First-principles data

La2Se3 in R-3c by r²SCAN+SOC → V/N 34 Å3/atom